Formula & Case & Functional & Remark & Ar projectile depth at deepest penetration (from the topmost host atom, positive downward) [Å] & Distance of closest approach between the projectile and any Ru atom [Å] & Energy of the most energetic Ru recoil in the target [eV] \\
\hline
bare (0001) face of Ru & one impact of a neutral 25 eV Ar atom, incidence along the surface normal, lateral distance 0.77 Å to an Ru atom at the top and 1.30 Å to an Ru atom 2.0 Å below the top, slab temperature 0 K & r²SCAN molecular dynamics & one trajectory, not a mean & -1.09 & 1.54 & 9.31 \\